DFT results

1. Y2Cu3Al2 in C2/m: r²SCAN mean distance from Al to its 5 nearest neighbours 2.586 Å